DFT results

[HSE] ZnSiN2 [I-42d], +3% biaxial strain in the (110) plane, other dimensions held: wavenumber of the lowest-lying optical phonon at the Brillouin zone centre (negative if imaginary) = 171.3 1/cm
[DSH] CuPt-ordered InAlP2 [R3m]: theoretical bandgap = 2.12 eV [experimental value: Al0.5In0.5P (alloy, F-43m): smallest direct gap 2.61 eV (film, 6e+17 carriers per cm³, p-type cladding layer in laser structure, photoreflectance)]
[GGA-PBEsol] Zr4GeC2As [P-6m2]: Hill-averaged shear modulus GH = 98.37 GPa, VRH Young's modulus = 245.4 GPa, elastic stiffness c11 = 267.8 GPa, elastic stiffness c12 = 89.81 GPa, elastic stiffness c13 = 116.2 GPa, elastic stiffness c33 = 279.0 GPa
[r2SCAN+D3(BJ)] Pt2 S3 Te1 [P3m1]: wavenumber of the lowest-lying optical phonon at the Brillouin zone centre (negative if imaginary) = 34.72 1/cm
[PET-OMat-S (machine-learned potential)] Al1 Co1 Cu1 [I4mm], -2.4% uniaxial strain parallel to [110]: volume per atom = 11.9 Å3/atom
[AM05] KYTe2 [P-3m1]: heat of formation = -1.37 eV per atom
[DD-r2SCANH] Gd2Si2O7 [C2/m], at 20 GPa: theoretical bandgap = 6.97 eV
[rev-vdW-DF2] Au2 In1 Sb2 Sn1 [R3m]: density of states within about 0.2 eV of the Fermi energy = 0.438 states/eV per atom
[GGA-PBEsol] Li1 P1 Se4 Zn1 [I-4]: wavenumber of the lowest-lying optical phonon at the Brillouin zone centre (negative if imaginary) = 46.83 1/cm, average electronic part of the relative permittivity = 6.319, n∞ (orientational average) = 2.514
[GGA-PBEsol] Al2 C2 Ti3 V1 [P3m1]: wavenumber of the lowest-lying optical phonon at the Brillouin zone centre (negative if imaginary) = 102.1 1/cm
[HSE] Cu2 Ir1 Ti1 [P4/mmm]: density of states within about 0.2 eV of the Fermi energy = 0.554 states/eV per atom, average electron speed at the Fermi level = 3.737 10⁵ m/s
[DFT-LDA] Mo1 Te6 V2 [C2/m], -1.5% uniaxial strain parallel to [010] (remark: doubtful): density of states within about 0.2 eV of the Fermi energy = 0.480 states/eV per atom
[r²SCAN] Ca1 Ge4 Ir4 Sr1 [Cmmm], biaxial ε∥ = +1.5%, (001) plane: wavenumber of the lowest-lying optical phonon at the Brillouin zone centre (negative if imaginary) = 75.31 1/cm
[HSE] CsCoO2 [P4/nmm] (remark: not the ground state): volume per atom = 18.2 Å3/atom
[optB86b-vdW] Cu2 Mg1 Sr1 [R3m], in the unit cell of SrMgZn2: density of states within about 0.2 eV of the Fermi energy = 0.492 states/eV per atom, average electron speed at the Fermi level = 6.296 10⁵ m/s
[BLYP] C1 N1 Nb1 Ti1 [I-4m2] (remark: doubtful: it includes the strain energy of another functional's geometry): heat of formation = -1.07 eV per atom